## Pb2ZrTiO6 in R3m, Mn on Zr's site, with the pure elements as reservoirs
hybrid DFT (HSE06) results
remark: a hybrid suits this metal reservoir poorly; not checked against measurements
E$_{form}$ (E$_{F}$ at midgap): 4.80 eV
most stable charge state with the Fermi level at midgap: -2 e
formation energy in the +3 charge state with the Fermi level at the valence band maximum: 4.66 eV
formation energy in the 0 charge state with the Fermi level at the valence band maximum: 5.37 eV
formation energy in the -1 charge state with the Fermi level at the valence band maximum: 6.82 eV
formation energy in the -2 charge state with the Fermi level at the valence band maximum: 8.72 eV

## In$_{3}$AlAs$_{4}$ in P-43m, Re at the In position (Re$_{In}$), an ordered alloy, with the pure elements as reservoirs
hybrid DFT (HSE06) results
remark: a hybrid suits this metal reservoir poorly; not checked against measurements
E$_{form}$ (E$_{F}$ at midgap): 3.11 eV
most stable charge state with the Fermi level at midgap: 1 e
formation energy in the +2 charge state with the Fermi level at the valence band maximum: 2.47 eV
formation energy in the +1 charge state with the Fermi level at the valence band maximum: 2.59 eV
formation energy in the 0 charge state with the Fermi level at the valence band maximum: 3.13 eV

## Ge$_{4}$Se$_{3}$S in P-1, Cd at the Ge position (Cd$_{Ge}$), an ordered alloy, on the 2i site with 1 S + 2 Se neighbours at a mean 2.53 Å, with the pure elements as reservoirs
rev-vdW-DF2 with HSE06 band edges results
remark: not checked against measurements
E$_{form}$ (E$_{F}$ at midgap): 0.02 eV
most stable charge state with the Fermi level at midgap: 0.00 e

## YAG garnet, Ce at the Y position (Ce$_{Y}$), with the pure elements as reservoirs
rev-vdW-DF2 with HSE06 band edges results
remark: not checked against measurements
E$_{form}$ (E$_{F}$ at midgap): 0.70 eV
most stable charge state with the Fermi level at midgap: 1 e

## MgZn3Se4 in P-43m, C on Se's site, an ordered alloy, with the pure elements as reservoirs
r2SCAN with HSE06 band edges results
remark: not checked against measurements
E$_{form}$ (E$_{F}$ at midgap): 5.59 eV
most stable charge state with the Fermi level at midgap: -1 e

## rhombohedral BaTiO3 in R3m, Ag on Ti's site, with the pure elements as reservoirs
rev-vdW-DF2 with HSE06 band edges results
remark: not checked against measurements
E$_{form}$ (E$_{F}$ at midgap): 9.99 eV
most stable charge state with the Fermi level at midgap: -2 e

## luzonite Ga$_{3}$AlAs$_{4}$ in P-43m, Cu at the Al position (Cu$_{Al}$), an ordered alloy, with the pure elements as reservoirs
r2SCAN with HSE06 band edges results
remark: not checked against measurements
E$_{form}$ (E$_{F}$ at midgap): 1.96 eV
most stable charge state with the Fermi level at midgap: -1 e

## B-niobium pentoxide in C2/c, K at the Nb position (K$_{Nb}$), with the pure elements as reservoirs
r2SCAN with HSE06 band edges results
remark: not converged with the cell's size; not checked against measurements
E$_{form}$ (E$_{F}$ at midgap): 9.95 eV
most stable charge state with the Fermi level at midgap: -2 e

## beta-molybdenum disilicide in P6$_{2}$22, Pd in an interstitial position (Pd$_{i}$), with the pure elements as reservoirs
r2SCAN with HSE06 band edges results
remark: an unsure finite-size correction; a lower state may be missing; not checked against measurements
E$_{form}$ (E$_{F}$ at midgap): 4.31 eV
most stable charge state with the Fermi level at midgap: 0.00 e

## Si2CN4 in Aea2, Mn on Si's site, with the pure elements as reservoirs
r2SCAN with HSE06 band edges results
remark: not checked against measurements
E$_{form}$ (E$_{F}$ at midgap): 2.98 eV
most stable charge state with the Fermi level at midgap: -1 e

## ZrSiO$_{4}$ (zirconium silicate) in I4$_{1}$/amd, W at the Si position (W$_{Si}$), with the pure elements as reservoirs
rev-vdW-DF2 with HSE06 band edges results
remark: not checked against measurements
E$_{form}$ (E$_{F}$ at midgap): 4.71 eV
most stable charge state with the Fermi level at midgap: 2 e

## 2H-molybdenum ditelluride in P6$_{3}$/mmc, Sc at the Mo position (Sc$_{Mo}$), with the pure elements as reservoirs
r2SCAN+rVV10 with HSE06 band edges results
remark: not checked against measurements
E$_{form}$ (E$_{F}$ at midgap): -0.92 eV
most stable charge state with the Fermi level at midgap: -1 e